DFT results

According to DFT-PBEsol, random substitution of zirconium by tungsten in zirconium(III) nitride (Fm-3m, #225) (24% of Zr sites, equivalent to 12.0 per 100 total lattice sites) has a typical W–W nearest-neighbor distance of 2.86 angstrom, a typical interatomic distance from tungsten to the closest zirconium atom of 2.96 angstrom, a typical interatomic distance from tungsten to the closest nitrogen atom of 2.14 angstrom, a typical Zr–Zr nearest-neighbor distance of 3.12 angstrom, a typical interatomic distance from zirconium to the closest nitrogen atom of 2.21 angstrom and a typical N–N nearest-neighbor distance of 3.05 angstrom.